Computed values

Formula	Space group	Method	Formation energy from the elements [eV atom⁻¹]
Ba3SiSe5	P63mc, #186	r²SCAN	-1.8
Ba4Lu2O10	C2/m, #12	r²SCAN	-2.6